crystal, symmetry, case, functional, remark, energy of formation [eV]
CuF₃, No. 204, "neutral point defect Fᵢ, 32-site supercell, μ_F at the F-rich limit", HSE06, doubtful: it includes the strain energy of another functional's geometry, 2.42
Hf2GaC, R-3m, "neutral Ga vacancy, 28-atom cell, from the pure elements", r2SCAN+SOC, doubtful: it includes the strain energy of another functional's geometry, 2.32